[DFT (r2SCAN)] oxygen vacancy (V_O) in amorphous indium gallium magnesium oxide with In:Ga:Mg = 1:1:1, Fermi level at the conduction band edge, relative to ½O2 (remark: a learned potential made the glass; not checked against measurements; at some sites another trap is over 1 eV lower): standard deviation over sites of the formation energy (charge 0) = 0.46 eV
[HSE06 (relaxed in HSE06)] amorphous SnO2 containing an H_i defect, Fermi level at the conduction band edge, relative to ½H2 (remark: a learned potential made the glass; not checked against measurements; some of its traps are shallow in r2SCAN, and may ionise in a larger cell): standard deviation over sites of the formation energy (charge -1) = 0.43 eV
[DFT (r2SCAN)] interstitial H in amorphous In-Hf-O with an In/Hf atomic ratio of 5/1, Fermi level at the conduction band edge, relative to ½H2 (remark: a learned potential made the glass; not checked against measurements): standard deviation over sites of the formation energy (charge +1) = 0.15 eV, standard deviation over sites of the formation energy (charge -1, counting only the hydride at -1) = 0.33 eV